Within hybrid DFT (HSE06), S on O's site next to a vacancy of O in beta-Ga2O3 (space group C2/m) (on the O site with 3 Ga neighbours at a mean 1.91 Å and the O site with 3 Ga neighbours at a mean 1.91 Å, net spin 1 μB at charge +1 and 0 μB at charge 0, in a metastable form at charge 0) (remark: one charge is never the lowest (negative U); such barriers missed their lab check, and real ones can be far lower) is found to have an electron capture barrier Eb (classical, CCD, initial charge state q = +1) of 0.00 eV and a Marcus barrier for electron capture in charge state +1 of 0.01 eV.
Within r2SCAN on rescaled PBEsol geometries, a freestanding nanowire (growth direction [111], diameter 0.47 nm) of nickel (Ni) (space group Fm3̄m, #225) (10 atoms per period) (remark: this method missed its lab check on elements' work functions) is found to have a Φ of 4.17 eV.
Within hybrid DFT (HSE06), a normal Si–O bond near the interface of SiO₂ on Si₀.₅Ge₀.₅(001) with its lattice strained to that of Si (0.6 Å into the Si0.5Ge0.5 from interface 1, total charge 0, reaction: Si-O + H2O → Si-OH + H-O) (remark: one path at one site in one model; not checked against measurements) is found to have an initial-state energy, EIS, with the lone neutral site and H₂O in the gas phase as the energy zero of 0.22 eV, a TS energy referenced to the separated reactants, neutral site and gas-phase H₂O of 1.79 eV and a final-state energy on the reaction path, measured from the unreacted neutral site and isolated H₂O of 1.22 eV.
Within DFT (r2SCAN), an O atom (neighbours In at 2.06 Å (which has 5 O), In at 2.12 Å (6 O), In at 2.15 Å (6 O); 3.86 Å from the defect) at an O vacancy (charge +2; the missing O was bonded to 4 In; nearest metals In at 2.1 Å, In at 2.1 Å, In at 2.6 Å, In at 3.0 Å and In at 3.5 Å) in amorphous In2O3 (remark: such values missed their lab check; a learned potential made the glass) is found to have a ¹⁷O quadrupole coupling C_Q (eQV_zz/h) of 4.82 MHz and an asymmetry parameter η of the electric field gradient tensor of 0.56.
the aqueous cleavage of the Ge-Ge bond of Ge(GeH3)(OH)2-GeH3 (a cluster model of germanium) by F⁻ (4 further explicit waters, etchant at 1 mol/L, an alternative to the lowest path found, direct path with no adduct) was studied in PBE0-D3(BJ)/SMD//B3LYP-D4 (remark: this method missed its lab check; ωB97M-V's barriers for Ge and SiGe are far above those from measured etch rates), where its ΔG‡ at 25 °C (maximum rise in G from the reactants or any prior minimum) equals 106.8 kJ/mol.
Within DFT-PBEsol, the band of the bend of NH bonded to two Si (the highest in wavenumber of 3 such; one mode per cell) at the reacting site after the step N-H* + Si(nPr)Cl3 → N-Si(nPr)Cl2* + HCl on β-Si₃N₄(0001) with NH₂ and NH coverages of 6.0 and 6.0 nm⁻² (1.5 nm² surface cell) (remark: such values missed their lab check in r2SCAN+rVV10; the product may have lower forms) is found to have a vibrational frequency in the harmonic approximation of 1257 cm-1.
Cl loss from SiHCl₃* to give SiHCl₂* and Cl* on the Si-terminated (112) facet of tetragonal-phase MoSi₂ already carrying 6.5 Br adatoms per nm² (supercell area of 1.24 nm²) was studied in harmonic transition-state theory on optB88-vdW//rev-vdW-DF2 (remark: the same calculation in rev-vdW-DF2 missed its lab check on clean surfaces' barriers; the surface itself rearranges; the layer rearranges into a higher form than its reference, and a lower one may exist; the layer has a lower arrangement that the search missed; the barrier may be too high, as the path starts above the reactants' lowest state; counts from the reactant's rearranged layer; the top may be too high, as its layer is in a higher form than the reactant's), where its 300 °C reverse rate constant per site at unit coverages, log10(k/s⁻¹) equals -5.0.
Within DFT-PBEsol, self-diffusion along a symmetrical (101̄3)[12̄10] tilt grain boundary in hexagonal close-packed ruthenium (remark: the same calculation in r2SCAN missed its lab check) is found to have a Ru monovacancy formation energy of 2.17 eV and a SIA formation energy of Ru of 4.66 eV.